Simulation summary

formula	case	functional	remark	result
AbC BaC-stacked SnSSe on ZrS2, with SnSSe ordered S-Sn-Se from the bottom	sites lettered from the bottom, anions in capitals, strained to a common lattice	HSE06-D3(BJ) on r2SCAN+rVV10 geometries	not checked against measurements	electrostatic potential step (vacuum above minus below) 287.3 mV
antiparallel bilayer made of CdCl2 lying on SnSe2, stacked midway between the AbC AcB and AbC BaC configurations	sites lettered from the bottom, anions in capitals, strained to a common lattice	optB86b-vdW	not checked against measurements	electrostatic potential step (vacuum above minus below) 67.1 mV
a bilayer of ZrSSe (S-Zr-Se from the bottom) on ZrS2 in AbC AcB stacking	sites lettered from the bottom, anions in capitals, strained to a common lattice	HSE06-D3(BJ) on r2SCAN+rVV10 geometries	not checked against measurements	electrostatic potential step (vacuum above minus below) -31.7 mV
AbC CaB-stacked PtSSe on SnS2, with PtSSe ordered S-Pt-Se from the bottom	sites lettered from the bottom, anions in capitals, strained to a common lattice	optB86b-vdW	not checked against measurements	electrostatic potential step (vacuum above minus below) 649.5 mV
a bilayer of GaSe-type GaInSe2 (Se-Ga-In-Se from the bottom) on ZrSe2 midway between AbC AbbA and AbC BccB stacking	sites lettered from the bottom, anions in capitals, strained to a common lattice	HSE06-D3(BJ) on r2SCAN+rVV10 geometries	not checked against measurements	electrostatic potential step (vacuum above minus below) -264.9 mV
MgBr2 (top)/GaSe (bottom) bilayer with antiparallel orientation and AbbA AcB stacking	sites lettered from the bottom, anions in capitals, strained to a common lattice	rev-vdW-DF2	not checked against measurements	electrostatic potential step (vacuum above minus below) 47.0 mV
a bilayer of ZrSSe (S-Zr-Se from the bottom) in AbC CbA stacking	sites lettered from the bottom, anions in capitals	rev-vdW-DF2	not checked against measurements	electrostatic potential step (vacuum above minus below) -130.1 mV
parallel bilayer of H-WTe2 on GaS in AbbA BcB stacking	sites lettered from the bottom, anions in capitals, strained to a common lattice	optB86b-vdW	not checked against measurements	electrostatic potential step (vacuum above minus below) -15.6 mV; interlayer shear mode of rigid layers 12.9 cm-1; interlayer breathing mode of rigid layers 25.8 cm-1